Calculated properties

DFT (PBE) run on Ta3HfTi4Si8 [Pmm2] (remark: doubtful: the cell and its end members may not have kept one structure) finished: energy of mixing ΔE_mix (reference states: Ta3Ti5Si8 and Ta3Hf5Si8, both in space group Pmm2) = 5.641 meV atom⁻¹